crystal; space group; theory; electronic contribution to the dielectric constant; ε_0 − ε_∞; n; double refraction; electronic zero-frequency reflectivity R(0); electronic polarizability α_e [Å³ per formula unit]
Mg₁₄NiAlO₁₆; Pmmm; r²SCAN+U and HSE06; 3.13; 17.1; 1.77; 0.021; 0.077; 29.4
baddeleyite-type niobium(V) oxynitride; P2₁/c; r2SCAN; 9.39; 20.4; 3.06; 0.316; 0.258; 5.65